Calculated properties

molybdenum sulfide selenide (MoSeS) (P-3m1, #164), (0001) facet, terminated by S over Mo, from the bulk band edges
functional: HSE
VBM depth below vacuum: 5.80 eV

Sr$_{6}$Sc$_{2}$Al$_{4}$O$_{15}$ (C2, #5), (100) facet, terminated by O over SrScO and Al, from the bulk band edges
functional: r²SCAN
VBM depth below vacuum: 5.04 eV

Zn3TeS2 (Cc), (33-1) surface, ending in Zn2TeS2 over Zn, from the bulk band edges
functional: HSE
VBM depth below vacuum: 6.10 eV

Al(OH)2Br·2H2O (C2/c), (110) surface, ending in H over Br, from the bulk band edges
functional: r²SCAN+rVV10
VBM depth below vacuum: 7.87 eV

MgAl$_{2}$SiN$_{4}$ (I-42m, #121), (101) facet, terminated by a half layer of Mg over N, from the bulk band edges
functional: HSE
VBM depth below vacuum: 6.22 eV

ScVPt$_{2}$Sn$_{2}$ (Pmn2$_{1}$, #31), (011) facet, terminated by Pt$_{0.5}$Sn (out of ScPtSn) over VPtSn, from the bulk band edges
functional: r²SCAN
VBM depth below vacuum: 4.50 eV

Mn$_{2}$PtS$_{6}$ (C2/m, #12), (20-1) facet, terminated by 3 S over Mn$_{2}$Pt, from the bulk band edges
functional: r²SCAN+rVV10
VBM depth below vacuum: 6.15 eV

CuCo4GaS8 (F-43m), (110) surface, ending in half a plane of S over 2 Co, from the bulk band edges
functional: r²SCAN
VBM depth below vacuum: 5.93 eV

Cu2NiMn3O8 (R-3m), (01-12) surface, ending in 2 O over NiMn, from the bulk band edges
functional: r²SCAN
VBM depth below vacuum: 5.31 eV

Ba$_{2}$MgBiSb (Cmc2$_{1}$, #36), (010) facet, terminated by Ba over Bi, from the bulk band edges
functional: HSE
VBM depth below vacuum: 3.25 eV

ScGa(BO$_{3}$)$_{2}$ (R-3, #148), (10-11) facet, terminated by a half layer of Ga over O, from the bulk band edges
functional: r²SCAN
VBM depth below vacuum: 8.57 eV

ordered Sr$_{0.5}$Ca$_{0.5}$Se (R-3m, #166), (21-34) facet, terminated by SrCaSe$_{2}$ over SrCaSe$_{2}$, from the bulk band edges
functional: HSE
VBM depth below vacuum: 5.10 eV

2H-AuAlO2 (P63/mmc), (10-11) surface, ending in O (out of AuO) over Al, from the bulk band edges
functional: HSE
VBM depth below vacuum: 7.21 eV

Zr2Ru3Sb2 (R3m), (01-15) surface, ending in Ru over Zr and Ru, from the bulk band edges
functional: r²SCAN
VBM depth below vacuum: 3.87 eV

C14H8AgN5 (C2/c), (13-1) surface, ending in NH over H, H, NH and 2 H, from the bulk band edges
functional: HSE
VBM depth below vacuum: 6.17 eV

Ba$_{2}$NdMoO$_{6}$ (P-1, #2), (1-11) facet, terminated by O over O and O, from the bulk band edges
functional: HSE
remark: 4f levels left out
VBM depth below vacuum: 4.11 eV

cubic BaF2 (Fm-3m), (110) surface, ending in half a plane of BaF2 over BaF2, from the bulk band edges
functional: HSE
VBM depth below vacuum: 8.29 eV

Ga$_{2}$GeO$_{5}$ (Pnnm, #58), (101) facet, terminated by O over O and GaGe, from the bulk band edges
functional: r²SCAN
VBM depth below vacuum: 8.08 eV

ordered CdSn$_{0.5}$Si$_{0.5}$P$_{2}$ (I-4, #82), (110) facet, terminated by P over CdSn, from the bulk band edges
functional: HSE
VBM depth below vacuum: 5.67 eV

SrSnGeO$_{5}$ (C2/c, #15), (110) facet, terminated by O over Sr, from the bulk band edges
functional: HSE
VBM depth below vacuum: 8.47 eV

MgGe2O5 (P-1), (100) surface, ending in O over Mg, from the bulk band edges
functional: r²SCAN
VBM depth below vacuum: 7.95 eV

Sr2YInS5 (Cmc21), (100) surface, ending in Sr2YInS5 over Sr2YInS5, from the bulk band edges
functional: r²SCAN
VBM depth below vacuum: 5.33 eV

AgSn2(PO4)3 (R-3c), (10-14) surface, ending in O over O and Sn, from the bulk band edges
functional: HSE
VBM depth below vacuum: 8.40 eV

ordered Sr$_{0.5}$Ca$_{0.5}$O$_{2}$ (C2, #5), (100) facet, terminated by a half layer of O over O, from the bulk band edges
functional: HSE
VBM depth below vacuum: 6.73 eV

Na3BS3 (C2/c), (10-1) surface, ending in Na over S, from the bulk band edges
functional: r²SCAN
VBM depth below vacuum: 4.92 eV

C$_{14}$H$_{14}$CoN$_{2}$O$_{8}$ (P-1, #2), (001) facet, terminated by a half layer of O over H, from the bulk band edges
functional: HSE
VBM depth below vacuum: 7.66 eV

ZnScInSe3 (Cmcm), (041) surface, ending in half a plane of ScSe4 over In, from the bulk band edges
functional: HSE
VBM depth below vacuum: 5.00 eV

Ti$_{2}$Mn$_{2}$CoIrSi$_{2}$ (P-4m2, #115), (100) facet, terminated by TiMnIrSi over TiMnCoSi, from the bulk band edges
functional: r²SCAN
VBM depth below vacuum: 4.40 eV

Sr$_{5}$Al$_{2}$As$_{6}$ (Pbam, #55), (041) facet, terminated by Al over As, from the bulk band edges
functional: r²SCAN+rVV10
VBM depth below vacuum: 3.62 eV

LiZn(SO4)F (Pnma), (100) surface, ending in O over ZnSO2, from the bulk band edges
functional: r²SCAN
VBM depth below vacuum: 8.44 eV

ZnSn$_{2}$O$_{5}$ (Cmcm, #63), (001) facet, terminated by a half layer of ZnO over O, from the bulk band edges
functional: HSE
VBM depth below vacuum: 7.93 eV

rubidium pentasulfide (Rb$_{2}$S$_{5}$) (P2$_{1}$2$_{1}$2$_{1}$, #19), (011) facet, terminated by Rb (out of Rb$_{2}$S$_{2}$) over a half layer of S, RbS$_{2}$ (out of Rb$_{2}$S$_{2}$) and S, from the bulk band edges
functional: HSE
VBM depth below vacuum: 4.07 eV